Simulation summary

PBEsol on HSE06 geometries gives the C-C pair (CO–CO) in monoclinic zirconium oxide (No. 14) (charge +1, spin 1/2, on the O site with 3 Zr at a mean 2.09 Å and the O site with 3 Zr at a mean 2.09 Å, about C1 symmetry, nucleus: Zr with 6 O at 2.04 to 2.29 Å and 1 C at 2.36 Å, 3.27 Å from the atom with the most spin) (remark: not checked against measurements) a quadrupole coupling eQVzz/h of ⁹¹Zr of -26.1 MHz.

HSE06 gives the W-H pair (W_Hf–H_i) in hafnium zirconate (No. 7) (polar orthorhombic phase, Hf and Zr in alternate (001) planes, charge -2, spin 1/2, about C1 symmetry, nucleus: Zr with 7 O at 2.05 to 2.22 Å, 3.44 Å from the atom with the most spin) (remark: not checked against measurements) a quadrupole coupling eQVzz/h of ⁹¹Zr of -14.1 MHz and a field-gradient asymmetry η of 0.29.

DD-PBE0 on HSE06 geometries gives the Zr-vacancy pair (ZrAl–VAl) in aluminium nitride (charge 0, spin 1, about Cs symmetry, nucleus: Zr with 5 N at 1.95 to 2.57 Å, part of the defect, 4.27 Å from the atom with the most spin) (remark: the sign means little, as η is near 1) a quadrupole coupling eQVzz/h of ⁹¹Zr of -38.0 MHz.